Simulation summary

Within r2SCAN on HSE06 geometries, C on Al's site next to a vacancy of O in alpha-Al2O3 (space group R-3c) (charge 0, spin 1/2, about C1 symmetry, nucleus: Al with 6 O at 1.81 to 2.03 Å, 2.4 Å from the atom with the most spin) (remark: this charge is never the stable one; the isotropic part lacks core polarization) is found to have a ²⁷Al isotropic hyperfine coupling constant of 18.9 MHz and a ²⁷Al dipolar hyperfine coupling b (A_∥ = a_iso + 2b) of 1.17 MHz. The point defect N(Al) in w-AlN (charge +3, spin 1/2, about Cs symmetry, nucleus: Al with 4 N at 1.88 to 1.90 Å, 4.6 Å from the atom with the most spin, mean of 2 alike) was studied in HSE06 (remark: the isotropic part lacks core polarization), where its ²⁷Al isotropic hyperfine coupling constant equals 5.37 MHz and its ²⁷Al dipolar hyperfine coupling b (A_∥ = a_iso + 2b) equals 1.19 MHz.